Simulation summary

[MACE-MPA-0+D3(BJ) (machine-learned potential)] ordered BaSe0.5S0.5 (space group P4/mmm, #123), biaxially strained by +1.2% in the (001) plane: E_strain = 3.207 meV/atom, average of the two in-plane principal stresses (tension taken as positive) = 1.206 GPa
[PBEsol] alpha-tungsten trioxide (space group P4/nmm, #129), biaxially strained by -0.75% in the (001) plane: E_strain = 2.495 meV/atom, average of the two in-plane principal stresses (tension taken as positive) = -3.491 GPa